Q: What does DFT-PBEsol give for Ru substituting for Sc at the Σ11 (113)[1-10] symmetric tilt grain boundary in L12 Al3Sc (one solute atom per 1.11 nm²) (remark: not checked against measurements)?
A: The Rice-Wang change in the work of separation per solute atom (negative if embrittling) (solute at its most stable site on either fracture surface) is -0.04 eV.

Q: What does LAK on r2SCAN geometries give for an O atom (bonded to 3 In and 1 Zn; 3.96 Å from the defect) at an O vacancy (charge +2; the missing O was bonded to 4 In; nearest metals In at 2.1 Å, In at 2.2 Å, In at 2.5 Å, In at 2.7 Å and In at 3.0 Å) in amorphous In-Ga-Zn oxide (In:Ga:Zn = 10:1:1) (remark: such values missed their lab check; a learned potential made the glass; includes a lasting rearrangement of the glass)?
A: The quadrupole coupling C_Q of ¹⁷O is -2.43 MHz.

Task: estimate the DFT-r2SCAN result for P21/c Hf₀.₅Zr₀.₅O₂ co-doped with 3.12% Sc on the cation sublattice and 1.56% H on the anion sublattice (fully relaxed, single Zr₁₆Hf₁₅ScO₆₃H SQS).
Answer: mean static permittivity (at fixed strain) 18.6, lowest principal static permittivity (at fixed strain) 15.5, middle principal static permittivity (at fixed strain) 19.4 and highest principal static permittivity (at fixed strain) 21.0

Task: estimate the DFT-HSE06 result for an adatom of Cr on free-standing monolayer 1T-PtSe2 (remark: the same atoms are lower as another defect; such sites, shapes and spins missed their lab check).
Answer: net spin moment (charge +1) 5 μB, distance from the Cr atom to its nearest neighbour, Se (charge +1) 2.63 Å, height of the Cr atom above the sheet's outer atomic plane (charge +1) 1.57 Å, Bader charge of the Cr atom (charge +1) 0.83 e, net spin moment (charge 0) 4 μB and distance from the Cr atom to its nearest neighbour, Se (charge 0) 2.42 Å

Q: What does transition-state theory on HSE06-D3(BJ)//r2SCAN+rVV10 give for the reaction O-Hf(C5H5)(NMe2)2* + H2O → O-Hf(C5H5)(NMe2)(OH)* + HNMe2 (co-reactant's ligand exchange; following O-H* + HfCp(NMe2)3 → O-Hf(C5H5)(NMe2)2* + HNMe2; the grafted Hf is bonded to two O of the surface) on amorphous InGaZnO4 with 6.9 OH per nm² (1.16 nm² cell) (remark: r2SCAN+rVV10 missed its lab check on barriers; a higher saddle may lie on the way; a lower path may exist; one patch of a glass that a learned potential made; the products lie above the transition state; the saddle may be that of another motion)?
A: The log10 of the rate constant of crossing the barrier in s⁻¹ (from the adsorbed state, 400 °C) is 8.6.

Q: What does optB88-vdW//rev-vdW-DF2 give for the reaction SiHCl3* → SiHCl2* + Cl* on Si-terminated IrSi(011) (axes b < a < c) precovered with 2.5 CH2CHCH2 per nm² (in-plane cell area 1.57 nm²) (remark: the same calculation in rev-vdW-DF2 missed its lab check on clean surfaces' barriers; the barrier may be too high, as the path starts above the reactants' lowest state; the layer rearranges into a higher form than its reference, and a lower one may exist; the saddle is mainly another motion than the bond's breaking; further bonds break past the saddle)?
A: The activation barrier from the adsorbed reactant is 0.64 eV, the reverse activation barrier from the separately adsorbed products is 1.63 eV and the energy of the transition state relative to the gas-phase reactant is 0.12 eV.

Task: estimate the CCSD(T)//ωB97X-D3(BJ) result for the gas-phase ion-pair formation e⁻ + SiF(OMe)3 → SiF(OMe)2⁺ + OCH3⁻ + e⁻ (remark: not checked against measurements).
Answer: thermochemical threshold energy at 0 K 10.73 eV

Task: estimate the r2SCAN+rVV10//rev-vdW-DF2 result for the dissociation of adsorbed HCOOH into COOH* and H* on Ru(101̄5) bearing 2.2 trimethylenemethane per nm² (1.35 nm² cell, tmm: trimethylenemethane) (remark: the same calculation in rev-vdW-DF2 missed its lab check on clean surfaces' barriers; the layer has a lower arrangement that the search missed; the barrier may be too high, as the path starts above the reactants' lowest state; counts from the reactant's rearranged layer; the top may be too high, as its layer is in a higher form than the reactant's; the search may have missed a lower arrangement of the layer; the clean surface's value is doubtful).
Answer: energy of the transition state less that on the clean surface, both relative to the gas 0.42 eV

Task: estimate the DFT-HSE06 result for the O_N–S_N pair in wurtzite gallium(III) nitride (total magnetic moment 1 μB for q = +1 and 0 μB for q = 0) (remark: one charge is never the lowest (negative U); the pair isn't bound at some charges; one vibration describes it poorly; such values missed their lab check).
Answer: Huang Rhys factor (charge +1, from the geometry of charge 0) 44, effective phonon energy (charge +1, along the +1/0 configuration coordinate) 27 meV, effective phonon energy (charge 0, along the +1/0 configuration coordinate) 28 meV and emission width at 0 K (hole capture at charge 0) 0.45 eV

Q: What does r2SCAN ΔSCF on r2SCAN+rVV10 geometries give for a Cl atom (bonded to Mo, and to 2 Rh of the surface; one of 2 alike) of intact adsorbed MoOCl4 on bare Rh(111) (coverage 1.01 per nm²) (remark: its lab check passed, but had no case like this; at best metastable, as a reacted form is lower)?
A: The core-level Cl 2p3/2 binding energy (from the Fermi level, calibrated to one measured line) is 198.83 eV.

Q: What does ωB97X-D3(BJ) give for an intermediate of the gas-phase ligand exchange Co(Me-amd)2 + Al(CH3)3 → Co(Me-amd)(CH3) + Al(Me-amd)(CH3)2 (quartet, with both the old and the new bonds; Me-amd: N,N'-dimethylacetamidinate)?
A: The Co-N distance (bond that the reaction breaks) is 2.01 Å, the Co-N Mayer bond order (bond that the reaction breaks) is 0.55, the Al-C distance (bond that the reaction breaks) is 2.05 Å, the Al-C Mayer bond order (bond that the reaction breaks) is 0.74, the Co-C distance (bond that the reaction forms) is 2.30 Å and the Co-C Mayer bond order (bond that the reaction forms) is 0.39.

Q: What does PBE0-D3(BJ)//ωB97X-D3(BJ) give for the gas-phase ligand exchange Ta((CH3)3CN)(N(CH3)2)3 + SiH2I2 → Ta((CH3)3CN)(N(CH3)2)2I + SiH2IN(CH3)2 (remark: not checked against measurements; a far lower saddle may exist)?
A: The transition-state enthalpy at 298 K (relative to the separated reactants, singlet path, step 2 of 2) is -25.7 kJ/mol.